1. fluorinated α-Al2O3(0001), with 5.1 terminal F and 5.1 bridging F per nm², etch step *AlF2 + *O + HF(g) + HF(g) → *AlF2-F + *O-H + HF(g) (HF splitting its H-F bond over AlF2 and O, with a second HF as the proton's relay), 1.37 nm² cell: rev-vdW-DF2//r2SCAN+rVV10 (remark: not checked against measurements; a barrierless path may exist; a higher saddle may lie on the way; the molecule first splits at other atoms; the saddle covers only a later part of the step) E(TS) − E(adsorbed reactants) 0.65 eV, E(TS) − E(separated reactants) -0.76 eV
2. COOH* dissociation into CO* and OH* on Ir(100): r2SCAN+rVV10//rev-vdW-DF2 (remark: the same calculation in rev-vdW-DF2 missed its lab check) energy barrier for the surface reaction from the adsorbed initial state 0.60 eV
3. an O vacancy near the interface of orthorhombic HfO2(100) on amorphous SiO2, 0.7 Å into the orthorhombic HfO2 from interface 1, at a site bonded to 2 Hf, Fermi level at the VBM of orthorhombic HfO2, against O2 molecules: HISS (remark: one site in one model; not checked against measurements) E_form(q = +1) 1.30 eV, E_form(q = 0) 6.90 eV
4. Ni2Si in Pnma, P migration by the interstitial mechanism, at rest P takes a site of Si and pushes that atom out, at the highest saddle for diffusion along [010], P next to 5 Ni and 2 Si, host Ni displaced off the lattice sites: DFT (r2SCAN) lower vibrational energy ħω of P perpendicular to the migration path (host atoms fixed) 43 meV, higher vibrational energy ħω of P perpendicular to the migration path (host atoms fixed) 64 meV
5. the reaction Si2H6* → SiH3SiH2* + H* on Si-terminated PtSi(011) (axes b < a < c) precovered with 15.8 Si per nm², 1.58 nm² cell: harmonic transition-state theory on optB88-vdW//rev-vdW-DF2 (remark: the same calculation in rev-vdW-DF2 missed its lab check on clean surfaces' barriers; the search may have missed a lower arrangement of the layer) 200 °C forward rate constant, log10(k/s⁻¹) 4.1, 300 °C forward rate constant, log10(k/s⁻¹) 5.3, 400 °C forward rate constant, log10(k/s⁻¹) 6.2, reactive sticking coefficient at 300 °C (log10) -5.5
6. amorphous InGaZnO_x (In/Ga/Zn molar ratio 1/4/1), O atom (bonded to 2 In and 1 Ga; to 2 In, 1 Ga and 1 Zn without the defect; 2.51 Å from the defect) at an O vacancy (charge +2; the missing O was bonded to 1 In and 3 Ga; nearest metals Ga at 2.1 Å, Ga at 2.2 Å, Ga at 2.3 Å, In at 2.5 Å and Ga at 3.1 Å): DFT (r2SCAN) (remark: not checked against measurements; a learned potential made the glass; includes a lasting rearrangement of the glass; without the cell's charged background, about 0.2 eV higher per unit of positive charge; with the core hole its sign may differ) O 1s XPS binding energy shift (initial-state approximation) referenced to the mean of all O sites in the defect-free film 0.62 eV, initial-state chemical shift of the O 1s XPS binding energy from the same atom's defect-free value 0.27 eV
7. pristine (111) facet of Pt, ordered monolayer of the phosphonic acid C12H27O3P (R-PO(OH)2 → RPO3* + H2, R = dodecyl), areal density 3.75 nm⁻², 1-molecule supercell: optB88-vdW on rev-vdW-DF2 geometries (remark: this kind of calculation missed its lab check; such changes were mostly too negative; noisy by about 0.05 eV) work function shift ΔΦ on coating -1.37 eV
8. clean c-TaN(100) with a distorted structure, surface Ta atom (bonded to 5 N, and to O of the adsorbate; 0.7 Å below the adsorbate-free surface's top heavy atom; one of 2 alike) beside intact adsorbed W(CO)6, coverage = 0.65/nm2: r2SCAN ΔSCF on r2SCAN+rVV10 geometries (remark: its lab check passed, but had no case like this; the thin slab distorts; the surface is metastable, as it has a lower form; a lower magnetic state wasn't used; the slab is probably too thin, so it may be 0.4 eV off; its calibration, in a metal, may not carry over) BE(Ta 4f7/2) relative to the Fermi edge with single-line experimental calibration 24.10 eV
9. ordered Ga0.25Al0.75P in P-43m, interstitial hydrogen atom, ordered alloy, elemental reference states for all atomic chemical potentials: rev-vdW-DF2 with HSE06 band edges (remark: a lower state may be missing; not checked against measurements) energy of defect formation with the Fermi level at the gap centre 1.30 eV, most stable charge state with the Fermi level at midgap 1 e
10. (10-10) face of beta-Si3N4 carrying 4.5 NH2 sites and 4.5 NH sites per nm², band of the scissor of NH2 bonded to Hf and Si (mixed with the scissor of NH2 bonded to Si; one mode per cell) at the reacting site after the step N-H* + Hf(NMe2)4 → N-Hf(NMe2)3* + HNMe2, computational cell 1.3 nm² in area: rev-vdW-DF2 (remark: such values missed their lab check in r2SCAN+rVV10; the product may have lower forms) harmonic vibrational frequency 1531 cm^-1
11. lithium- and silicon-codoped wurtzite GaN, with 8.33% and 16.7% of cation sites occupied, respectively, zero external stress, single Ga36Si8Li4N48 SQS cell, concerted ferroelectric switching via layered hexagonal geometry: DFT (r2SCAN) (remark: the same calculation in r2SCAN+rVV10 missed its lab check; real films switch at far lower fields) forward intrinsic coercive field (maximum-slope estimate from the switching path) 48.2 MV/cm, intrinsic E_c from the steepest slope of the path (backward) 46.8 MV/cm
12. amorphous InGaZnO_x (In/Ga/Zn molar ratio 3/1/2), O atom (bonded to 3 In and 1 Zn; 3.37 Å from the defect) at an O vacancy holding one H (charge -1; as H on metal; the missing O was bonded to 1 In and 2 Zn; nearest metals Zn at 1.8 Å, In at 1.9 Å, Zn at 1.9 Å, In at 3.1 Å and Ga at 3.5 Å): LAK on r2SCAN geometries (remark: such values missed their lab check; a learned potential made the glass; it may ionize in a larger cell; metals trap two of the electrons, and in HSE06 such forms are almost never as stable as charge +1) ¹⁷O quadrupolar coupling constant C_Q 1.72 MHz
13. Ag in Fm-3m, substitutional iridium impurity: DFT (r2SCAN) (remark: not checked against measurements) solution energy of Ir relative to bulk Ir 1.31 eV
14. chlorinated monoclinic HfO2(-111), with 9.2 Cl per nm², ligand transfer Cl* + Hhfac → hfac* + HCl, which hands hfac to a top Hf atom (originally bonded to 4 O and 3 Cl), 1.31 nm² cell: RPBE//r2SCAN+rVV10 (remark: r2SCAN+rVV10 missed its lab check on barriers; a far lower form of the product probably exists; a lower path may exist; includes the strain of a crowded layer; the saddle may be that of another motion) reverse reaction barrier with the products still adsorbed 0.69 eV
15. NbN in P-6m2, Sn migration by the interstitial mechanism: RPBE on r2SCAN geometries (remark: not checked against measurements) barrier to migration parallel to the (001) plane 2.96 eV, upper bound on the 3D migration barrier 3.29 eV, solution energy at the highest saddle point, relative to bulk Sn 16.25 eV, E_int − E_min, with E_int for the true interstitial and E_min for the lowest-energy form, on a host site 0.52 eV, E_m for the direct interstitial mechanism, solute never residing on a host site 2.85 eV
16. amorphous InGaO_x (In/Ga = 1/2), In atom (bonded to 6 O; to 5 O without the defect; 3.99 Å from the defect) at an O vacancy holding one H (charge -1; as H on metal; the missing O was bonded to 3 In and 1 Ga; nearest metals Ga at 1.8 Å, In at 2.2 Å, In at 2.4 Å, In at 2.7 Å and Ga at 2.8 Å): DFT (r2SCAN) (remark: not checked against measurements; a learned potential made the glass; metals trap two of the electrons, and in HSE06 such forms are almost never as stable as charge +1; includes a lasting rearrangement of the glass; without the cell's charged background, about 0.2 eV higher per unit of positive charge; with the core hole its sign may differ) In 1s XPS binding energy shift (initial-state approximation) referenced to the mean of all In sites in the defect-free film 0.22 eV, initial-state chemical shift of the In 1s XPS binding energy from the same atom's defect-free value 0.09 eV